[LDA on r2SCAN+rVV10 geometries] polar o-phase (Pca21) HfO2 (001) film with 6 layers of metal ions and vacuum on both sides, 2 adsorbed H2O per face in a 26 Å² cell, negative face given 1 H⁺ taken from the positive face, polar direction c (remark: not checked against measurements; rough, as the bare film leaves this phase): energy change per cell on H2O uptake, relative to the bare film (negative if favourable) = -7.970 eV
[HSE06 on r2SCAN+rVV10 geometries] a free-standing (011) film of 8 cation layers cut from polar orthorhombic (Pca21) Hf0.5Zr0.5O2, polar axis c, Hf and Zr in alternate planes, at -3% biaxial strain, with 1 × (OH⁻ added on the positive face and H⁺ added on the negative face) per 35 Å² cell (remark: not checked against measurements; rough, as the bare film leaves this phase): reaction energy ΔE per +/− charge pair deposited on the surfaces of the adsorbate-free slab, with H2O as reactant (negative if downhill) = -0.374 eV